Calculations on In0.6875Ga0.3125P/In0.4375Al0.4375Ga0.125As0.5P0.5 on In0.6875Ga0.3125P(110) with HSE06+SOC yield an E_c(In0.4375Al0.4375Ga0.125As0.5P0.5) - E_c(In0.6875Ga0.3125P) of 0.292 eV, an E_v(In0.6875Ga0.3125P) - E_v(In0.4375Al0.4375Ga0.125As0.5P0.5) of -0.0138 eV, a theoretical band gap E_g of In0.6875Ga0.3125P of 1.64 eV and a theoretical band gap E_g of In0.4375Al0.4375Ga0.125As0.5P0.5 of 1.91 eV.
With HSE06+SOC, we obtain for a ZnxCd1−xSe (x = 0.5625)/ZnxMg1−xSe (x = 0.8125) heterostructure, pseudomorphic on InP(001) an E_c(Zn0.8125Mg0.1875Se) - E_c(Zn0.5625Cd0.4375Se) of 0.430 eV, an E_v(Zn0.5625Cd0.4375Se) - E_v(Zn0.8125Mg0.1875Se) of 0.0594 eV, a theoretical band gap E_g of Zn0.5625Cd0.4375Se of 1.78 eV and a theoretical band gap E_g of Zn0.8125Mg0.1875Se of 2.27 eV.
With r2SCAN+rVV10 with HSE06 band edges, we obtain for tetragonal LaCuOS (001) with a cubic GaSb (100) overlayer an E_v(GaSb) - E_v(LaCuOS) of 0.739 eV and an E_c(GaSb) - E_c(LaCuOS) of -1.50 eV.
Calculations on cubic Ge (100) with a tetragonal PrOI (001) overlayer, lattice match 3 with r2SCAN+rVV10 with HSE06 band edges (remark: 4f levels left out) yield an E_v(PrOI) - E_v(Ge) of -2.54 eV and an E_c(PrOI) - E_c(Ge) of 1.11 eV.
With r2SCAN+rVV10, we obtain for orthorhombic Ca2SnO4 (010) covered by hexagonal ZnO (0001)A a work of interfacial separation of 2.03 J m-2, a minimum distance across the interface d_min of 1.91 Å and an interface dipole potential of 0.462 eV.
With r2SCAN+rVV10, we obtain for trigonal Li2ZrF6 (10-10) covered by cubic Ge (111) a work of interfacial separation of 0.235 J m-2, a minimum distance across the interface d_min of 2.85 Å and an interface dipole potential of 0.647 eV.
Calculations on a film of cubic Ir3Ge7 (110) on cubic InAs (110) with r2SCAN+rVV10 with HSE06 band edges (remark: this method failed a lab check: a barrier's change between two metals on one substrate) yield an n-type SBH of -0.283 eV and a p-type SBH of 0.574 eV.
Calculations on tetragonal CuGaSe2 (101) with a hexagonal InN (11-20) overlayer with r2SCAN+rVV10 with HSE06 band edges yield an E_v(InN) - E_v(CuGaSe2) of -0.844 eV and an E_c(InN) - E_c(CuGaSe2) of -1.52 eV.
With r2SCAN+rVV10, we obtain for cubic AgI (111)B covered by trigonal CaMg2Sb2 (0001) a work of interfacial separation of 0.701 J m-2, a minimum distance across the interface d_min of 2.80 Å and an interface dipole potential of -0.793 eV.
With r2SCAN+rVV10, we obtain for orthorhombic FeAs2 (001) covered by cubic ZnGa2O4 (111), lattice match 2 a work of interfacial separation of 1.84 J m-2, a minimum distance across the interface d_min of 1.97 Å and an interface dipole potential of -1.58 eV.
With r2SCAN, we obtain for C2FeY2 (C2/m, no. 12) a ΔE_f of -0.34 eV atom⁻¹.
With r2SCAN+rVV10, we obtain for the TiN (001)/anti-rutile-structured Ti2N (110) interface a work of separation (WoS) of 2.14 J m-2, a work of adhesion (limited to the metal's work of cohesion) of 2.14 J m-2, a wetting angle of 78.5 deg and a film–substrate separation of 2.01 Å.
Calculations on a film of tetragonal Pt2Si (100) on tetragonal Cu2CdSnTe4 (103) with r2SCAN+rVV10 with HSE06 band edges (remark: this method failed a lab check: a barrier's change between two metals on one substrate) yield an n-type SBH of 0.266 eV and a p-type SBH of 0.246 eV.
With r2SCAN+rVV10 with HSE06 band edges, we obtain for hexagonal WSe2 (0001) with a cubic NaH (100) overlayer an E_v(NaH) - E_v(WSe2) of -0.290 eV and an E_c(NaH) - E_c(WSe2) of 3.19 eV.
Calculations on cubic GaSb (111)A with a hexagonal WS2 (0001) overlayer with r2SCAN+rVV10 with HSE06 band edges yield an E_v(WS2) - E_v(GaSb) of -1.07 eV and an E_c(WS2) - E_c(GaSb) of -0.179 eV.
Calculations on cubic ZrO2 (110) covered by tetragonal BaTiO3 (110) with r2SCAN+rVV10 yield a work of interfacial separation of 1.84 J m-2, a minimum distance across the interface d_min of 1.93 Å and an interface dipole potential of 0.0804 eV.